At the HSE level, ScSeH (P-6m2) shows a computed smallest direct gap of 1.498 eV, a hole mass (harmonic mean over directions) of 0.147 m_e, a shear modulus (Hill average) of 78.03 GPa, a Young's modulus (Hill average) of 185.9 GPa, an elastic constant C11 of 202.5 GPa and an elastic constant C12 of 57.80 GPa.